First-principles data

1. bixbyite In2O3, F_{O}–C_{O} complex, charge +1, atom: In with 4 O at 2.16 to 2.26 Å, 1 C at 2.20 Å and 1 F at 2.44 Å, 2.2 Å from the defect: r²SCAN Bader charge of In (ground state) 1.71 e, change in the Bader charge of In (from the perfect crystal) -0.23 e
2. clean amorphous InGaZnO4, In atom (in C6H15InN; bonded to 2 C and N, and to O of the surface) of reacted (3-dimethylaminopropyl)dimethylindium (split into C6H15InN (on O) and CH3 (on In)), adsorbed at an areal density of 0.86/nm²: r²SCAN on r²SCAN+rVV10 geometries (remark: one small patch, and a learned potential made the glass; other products may be lower) Bader charge of In (ground state) 1.35 e, Bader charge of In (with the core hole, counting its charge) 1.72 e, adsorbate's gain of Bader electrons with the core hole (which overstates the charge transfer) 0.15